Simulation summary

Compound, Space group, Theory, Result
InSbGeTe4, R3m, r2SCAN+rVV10, wavenumber of the lowest-lying optical phonon at the Brillouin zone centre (negative if imaginary) 16.86 cm-1
TiCoCuSn intermetallic, "F-43m, #216", GGA-PBEsol, bulk modulus B 167 GPa